According to r²SCAN+rVV10, the band of the O-H stretch of weakly hydrogen-bonded OH bonded to Hf and Si (one mode per cell) at the reacting site after the step (O)2HfCl2* + H2O → (O)2HfCl(OH)* + HCl (earlier: HfCl4 binds at O-H and loses Cl as HCl, then the grafted group loses Cl as HCl to another O-H) on amorphous SiO2 surface carrying 4.1 × 10¹⁴ OH/cm² (in-plane cell area of 1.5 nm²) (remark: such values missed their lab check in r2SCAN+rVV10; one small patch, and a learned potential made the glass; the product may have lower forms; rough for a hydrogen-bonded group) has a 0→1 transition wavenumber (Morse oscillator estimate) of 3444 1/cm.